Simulation summary

Within DFT-r2SCAN, TaNbNiP (space group P21/m) is found to have a DOS at the Fermi level of 0.49 per eV per atom. monoclinic C5H9Br3O2 (space group P21/m) was studied in r2SCAN+rVV10 shifted to the HSE06 gap, where its refractive index in the long-wavelength limit equals 1.71, its electronic contribution to the dielectric constant equals 2.94, its n at 589 nm equals 1.74, its long-wavelength birefringence equals 0.142, its Δn at 589 nm equals 0.155 and its Abbe's number equals 41. monoclinic Fe1 O9 Sb2 Sr3 (space group C2/m) was studied in r2SCAN+U, where its d ln μ/d ln V of the magnetic moment μ equals 0.13 and its B equals 145 GPa. Within r2SCAN+rVV10, rhombohedral C3 S1 Y8 (space group R-3m) is found to have an interstitial electron count per f.u. of 0.60. Within DFT-r2SCAN, hexagonal Cu3 Ni2 Sc1 (space group P6/mmm) is found to have an imaginary part of the interband dielectric function at 3 eV of 14 and an imaginary part of the interband dielectric function at 5 eV of 5.3. Within r2SCAN+rVV10, wurtzite HgTe (space group P63mc) is found to have a fraction of incident sunlight absorbed by an opaque specimen of 66 %, a daylight transmittance of a 10 nm film of 44 %, a width of the hyperbolic frequency range of 0.00 eV and an average interband dielectric loss factor ε″ over the 800–2500 nm band of 3.6. Within DFT-r2SCAN, orthorhombic Ga2 Ge1 Pt1 Sr1 (space group Imm2) is found to have a 450 nm reflectance of 55 %, a 550 nm reflectance of 54 %, a 633 nm reflectance of 52 % and a 650 nm reflectance of 51 %. orthorhombic P1 S3 Sc4 (space group Cmmm) was studied in DFT-r2SCAN, where its elastic modulus c44 equals 47.5 GPa, its elastic modulus c55 equals 100 GPa and its elastic modulus c66 equals 46.3 GPa. Within DFT-r2SCAN, kappa-phase Zr9Mo4Co is found to have a number of 4d electrons per zirconium atom in filled states of 3.0, a centre of gravity of the occupied Zr 4d states with respect to the Fermi energy of -1.58 eV, a number of 4d electrons per molybdenum atom in filled states of 5.3, a centre of gravity of the occupied Mo 4d states with respect to the Fermi energy of -2.03 eV, a number of 3d electrons per cobalt atom in filled states of 7.9 and a centre of gravity of the occupied Co 3d states with respect to the Fermi energy of -1.94 eV. monoclinic Cl6 Cs1 Cu1 V1 (space group C2) was studied in r2SCAN+U+rVV10, where its avg. spin mag. moment per Cu (own + induced) equals 1 μB and its avg. spin mag. moment per V (own + induced) equals 2 μB. tetragonal Ag3 Pd12 Sb1 (space group P4/mmm) was studied in DFT-r2SCAN, where its volume equals 15.6 Å^3/atom. Within GW (G₀W₀@r2SCAN), rhombohedral B2 Mn1 O6 Ti1 (space group R-3) is found to have a calculated E_gap of 3.50 eV. rhombohedral Sb1 Sc1 Se3 (space group R3m) was studied in r2SCAN+rVV10, where its Pugh's ratio B/G equals 1.66, its P-wave velocity VP equals 3.62 km/s, its shear wave velocity equals 2.09 km/s, its Debye-averaged speed of sound equals 2.32 km/s, its Debye temperature θD equals 235 K and its minimum lattice thermal conductivity equals 0.50 W/(m·K). Within DFT-r2SCAN, monoclinic Ce1 O1 Se2 V1 (space group C2/m) is found to have a Ce 5d partial density of states at the Fermi level per eV per Ce atom of 0.063, a Ce 4f partial density of states at the Fermi level per eV per Ce atom of 2.36, a V 3d partial density of states at the Fermi level per eV per V atom of 1.01, an O 2p partial density of states at the Fermi level per eV per O atom of 0.054 and a Se 4p partial density of states at the Fermi level per eV per Se atom of 0.13. triclinic C28H20Fe2N4O20Sr (space group P-1) was studied in r2SCAN+rVV10, where its elastic modulus c44 equals 10.5 GPa, its elastic modulus c55 equals 7.7 GPa, its elastic modulus c66 equals 12.5 GPa, its elastic modulus c14 equals 4.7 GPa, its elastic modulus c15 equals 0.0 GPa and its elastic modulus c16 equals -1.4 GPa. Within r2SCAN+U, Rb2CoV2O7 (space group P-421m) is found to have a magnitude of the Co quadrupole coupling constant of 62.1 MHz, a highest nuclear quadrupole resonance frequency of cobalt of 13.3 MHz, a main component Vzz of the EFG tensor at V of 3.45 ×10²¹ V/m², a (Vxx − Vyy)/Vzz at the V site of 0.53, a magnitude of the V quadrupole coupling constant of 4.34 MHz and a highest nuclear quadrupole resonance frequency of vanadium of 0.902 MHz.